First-principles data

Formula  Space group  Case  Functional  Remark  Surface energy σ [J/m²]
CaMnCoP2  I-4m2  (100) surface, 3.8 Å film  DFT (PBEsol)  doubtful  1.97
ordered GaAs0.6Sb0.4  C2, No. 5  (100)-oriented surface, 18.8 Å thick  DFT (PBE)  -  0.71
ilmenite SnCdO3  -  (0001)-oriented surface, 20.0 Å thick  vdW-DF2  doubtful: it includes the strain energy of another functional's geometry  0.85
ZrN  P6_3/mmc, No. 194  (10-10)-oriented surface, 5.5 Å thick  DFT (PBE)  -  1.94
PtSeTe  P3m1, No. 156  (11-20)-oriented surface, 9.8 Å thick  MACE-MPA-0 (machine-learned potential)  -  0.71
Li2Si  R-3m, No. 166  (11-20)-oriented surface, 6.5 Å thick  DFT (r2SCAN)  doubtful: it includes the strain energy of another functional's geometry  0.67
MnFe2  P-3m1  (0001) surface, 4.9 Å film  SevenNet-l3i5 (machine-learned potential)  -  1.82
AgCuS  Cmcm  (010) surface, 6.7 Å film  DFT-LDA  -  0.55